First-principles data

AM05 predicts that the (100) facet of AsIn5N4 (space group #44) (3.7 Å slab) has an E_vac − E_CBM of 3.7 eV.